DFT results

formula, space group, case, functional, remark, surface energy γ [J/m2]
Ag2CdSiSe2Te2, Fmm2, "(110) surface, 12.1 Å film", r2SCAN, "doubtful: the cells may differ in a second way, such as a distortion that only some of them made, so their differences needn't come from the stated change", 0.45
Ti3ZnN, P63/mmc, "(10-10) surface, 14.7 Å film", HSE06, doubtful: it includes the strain energy of another functional's geometry, 2.17